DFT results

formula	symmetry	case	theory	remark	result	experimental value
NbP	I41md	neutral Nb vacancy, under +1% of biaxial strain in the (001) plane, 36-atom cell, P-rich	r2SCAN	doubtful	formation energy 2.5 eV	-
W$_2$MoSi$_6$(010)	Immm	film 7.9 angstroms in thickness	PBE	-	E$_{vac}$ − E$_F$ 4.5 eV	-
nickeline (NiAs)	P6$_3$/mmc	(11$\bar{2}$0) slab, film 11.0 angstroms in thickness	PBE	-	surface energy γ 0.9 J/m²	-
Mg2Sn3Ge3O8	Pm	-	SevenNet-l3i5 (machine-learned potential)	-	mean atomic volume 15 Å³ per atom	-
ZrWMo$_2$Si$_4$	Pmm2	Ta atom occupying a W lattice site (Ta$_{\mathrm{W}}$), sublattice concentration 1/4	PBE	-	D(E) averaged from about 0.4 eV below to about 0.4 eV above E$_F$ 0.515 states/eV per atom	-
In$_4$SbAsP$_2$	P$\bar{4}$2m	-	PBE+D3(BJ)	-	mean atomic volume 29 Å³ per atom	-
hexagonal CdSe	-	-	PBE	-	unit cell dimension a 4.383 Å; c lattice constant 7.153 Å; density 5.340 g/cc; average nearest-neighbor distance 2.682 Å; average distance from Se to its 4 nearest neighbors 2.684 Å	a = 4.3, c = 7.02 Å (hexagonal, single crystal), density = 5.66 g/cm³
TiWC(11$\bar{2}$0)	P3m1	film 7.5 angstroms in thickness	PBE	-	D(E) averaged from about 0.2 eV below to about 0.2 eV above E$_F$ 0.782 states/eV per atom	-
ReFe3	-	(0001) film, about 10 Å thick ({0001} on the underlying hexagonal axes), with Ru for the outermost Fe	r2SCAN	doubtful	D(E) averaged from about 0.2 eV below to about 0.2 eV above E$_F$ 0.959 states/eV per atom	-
Pt$_2$Bi$_3$Sb(0001)	R$\bar{3}$	film 11.9 angstroms in thickness	PBE	doubtful: it includes the strain energy of another functional's geometry	surface energy γ 0.9 J/m²	-
BaSr$_3$Mg$_2$P$_3$Cl$_3$	Cm	-	PBE	-	hole eff. mass (directional harmonic avg.) 1.077 m0	-
Li$_2$CuS$_2$	Pmm2	neutral S self-interstitial (S$_{\mathrm{i}}$), 30-atom supercell, elemental reference states	PW91	doubtful: it includes the strain energy of another functional's geometry	formation energy 0.6 eV	-
WAl4	P1	Si substituting for Al (site 7 of 7), 1 in 24	PBE	doubtful	D(E) averaged from about 0.4 eV below to about 0.4 eV above E$_F$ 0.241 states/eV per atom	-
TaPbS$_2$	P6$_3$/mmc	neutral S vacancy (V$_{\mathrm{S}}$), 32-atom supercell, elemental reference states	PET-MAD-S 1.6 (machine-learned potential)	-	formation energy 3.6 eV	-
HfWO$_4$	Cmmm	-	PET-OMAD-S (machine-learned potential)	-	minimum optical phonon frequency ω$_{min}$ at the Γ point (imaginary modes negative) -42.30 cm-1	-
CuSnO$_2$	P4mm	Li atom occupying a Cu lattice site (Li$_{\mathrm{Cu}}$), sublattice concentration 1/8	PBE+D3(BJ)	-	substitution energy -2.5 eV	-
SiGe$_3$O$_8$	C2	neutral Ge self-interstitial (Ge$_{\mathrm{i}}$), 24-atom supercell, elemental reference states	WC	doubtful: it includes the strain energy of another functional's geometry	formation energy 1.6 eV	-
MnFeB$_2$(100)	Pmn2$_1$	film 8.9 angstroms in thickness	PBEsol	-	surface energy γ 3.5 J/m²	-
CdI$_2$	-	Ga atom occupying a Cd lattice site (Ga$_{\mathrm{Cd}}$) in a sheet, sublattice concentration 1/12	rSCAN	-	total magnetic moment per cell 1 μB; largest local magnetic moment (spin contribution) 0.309 μB	-
TiTaAl$_6$(010)	C2/m	film 7.6 angstroms in thickness	MACE-MPA-0 (machine-learned potential)	-	surface energy γ 1.9 J/m²	-
spinel MgRh$_2$O$_4$	-	neutral Rh vacancy (V$_{\mathrm{Rh}}$), 28-atom supercell, elemental reference states	PET-OMat-S (machine-learned potential)	-	formation energy 1.0 eV	-
Hf$_5$ZrN$_6$(100)	C2/m	film 9.7 angstroms in thickness	PBE	-	average nearest-neighbor distance 2.206 Å; separation of the film's two opposite outermost atomic planes 7.959 Å; shortest interatomic distance 2.120 Å	-
YVS$_6$	Pm	-	rVV10	doubtful: it includes the strain energy of another functional's geometry	enthalpy of formation -1.0 eV atom⁻¹	-
ScGaN$_2$	R$\bar{3}$m	-	HSE06	-	theoretical E$_g$ (direct) 4.306 eV	-
Hf$_3$Sb(0001)	P6$_3$/mmc	film 7.7 angstroms in thickness	PBE+rVV10L	doubtful: it includes the strain energy of another functional's geometry	surface energy γ 1.4 J/m²	-
delta′-NbN(10$\bar{1}$0)	-	film 7.7 angstroms in thickness	PBE	-	E$_{vac}$ − E$_F$ 3.6 eV	NbN (phase not stated): work function = 3.92 eV
AlBN$_2$	Cm	-	HSE06@PBE	-	theoretical widest gap in the density of states around E$_F$ 3.592 eV; theoretical highest occupied to lowest unoccupied eigenvalue gap 3.592 eV	-
rock-salt InN(001)	-	film 11.8 angstroms in thickness	PBEsol	-	D(E) averaged from about 0.2 eV below to about 0.2 eV above E$_F$ 0.097 states/eV per atom	-
PbSnO$_2$	P4/nmm	ultrathin sheet, number of layers: 4	rev-vdW-DF2	-	theoretical E$_g$ (direct) 1.716 eV	-
cubic Rb$_2$SnBr$_6$	-	-	PBE	-	highest Γ-point phonon frequency of the simulation cell 199.1 cm-1	-
CsRbAu2Se2	-	(010) film, about 11 Å thick (on the ordered crystal's own axes), with Ag for the outermost Rb	HSE06@PBE	-	IP 5.2 eV	-
In$_3$Al$_3$Sb$_3$PAs$_2$	Cm	-	PBEsol	-	mean atomic volume 28 Å³ per atom	-